The boron–gallium complex (B_Si–Ga_Si) in 4H-SiC (4H polytype, charge -1, spin 1/2, on the hexagonal site of Si and the hexagonal site of Si, about C1 symmetry, nucleus: B with 4 C at 1.67 to 1.82 Å, part of the defect, 1.67 Å from the atom with the most spin) was studied in DD-PBE0 on HSE06 geometries, where its isotropic hyperfine parameter a for ¹¹B equals -16.3 MHz, its ¹¹B anisotropic hyperfine constant b (A∥ = a + 2b) equals 1.58 MHz, its nuclear quadrupole coupling constant of ¹¹B equals 0.72 MHz and its net unpaired spin inside the atomic Voronoi polyhedron equals 0.005 electrons.
A surface Rh atom (bonded to 9 Rh, and to O of the adsorbate; 0.1 Å above the adsorbate-free surface's top heavy atom) beside reacted WOCl4 (split into Cl2OW (on Rh) and 2 × Cl (on Rh)) on Rh(111) (clean surface) (coverage = 1.01/nm2) was studied in r²SCAN on r²SCAN+rVV10 geometries (remark: other products may be lower), where its ground-state Bader charge of Rh equals 0.10 e and its Q_Bader of Rh (final state, incl. core-hole charge) equals -0.03 e.